| Formula | Case | Functional | Remark | N 1s ΔBE due to the defect (initial state, single atom, r = 2.6 Å from the defect centre) [eV] | N 1s ΔBE due to the defect (initial state, single atom, r = 2.9 Å from the defect centre) [eV] | Defect-induced chemical shift of the nitrogen 1s binding energy (initial state, one atom, lower-valued of 2 environments at 3.0 Å from the defect centre) [eV] | Defect-induced ΔE_B(N 1s) (initial state, one atom 3.0 Å from the defect center, higher of 2 distinct values there) [eV] | Si 2p ΔBE due to the defect (initial state, single atom, r = 3.0 Å from the defect centre) [eV] | Defect-induced chemical shift of the nitrogen 1s binding energy (initial state, one atom, lower-valued of 2 environments at 3.1 Å from the defect centre) [eV] |
|---|---|---|---|---|---|---|---|---|---|
| Si3N4 on the polar faces of Al0.25Ga0.75N | N vacancy (charge +3; 4.0 Å into the amorphous Si3N4 from the interface at the N face (000-1) of Al0.25Ga0.75N; nearest its centre are Si at 1.7 Å, N at 1.7 Å and N at 2.1 Å) in a stack | PBEsol on HSE06 geometries | atoms' shifts narrowly missed their lab check; one small model of the interface | 1.58 | 1.72 | 1.01 | 1.79 | 1.54 | 0.70 |